W₂Re₂S₅Te₃ (#156), (0001) biaxial strain, ε = -1% by HSE06+D3(BJ) -> density of states within about 0.4 eV of the Fermi energy 0.268 states/eV per atom
SiGeS₄ (#1) by MACE-MPA-0 (machine-learned potential) -> formation enthalpy -0.48 eV per atom
CCl2F2 (Fdd2), at 4 GPa by SevenNet-l3i5+D3(BJ) (machine-learned potential) -> cell volume per atom 15.7 Å3/atom
La₂CoNiC (#123) by r2SCAN -> K_0 97 GPa